## Dy₄TeSe₅ (space group Fdd2, orthorhombic), Mg substituting for Dy
r2SCAN+rVV10, against HSE06's band edges results
remark: 4f levels left out
magnesium acceptor ionization energy: 0.39 eV
ionisation energy of the defect's deepest level with respect to the closer band edge: 0.39 eV

## Zn2AlSbTe2 (space group Cc), Mg on Al's site
a hydrogen-like model (on r2SCAN+rVV10's band mass) results
remark: a hydrogen-like estimate
magnesium acceptor ionization energy: 0.05 eV
ionisation energy of the defect's deepest level with respect to the closer band edge: 0.05 eV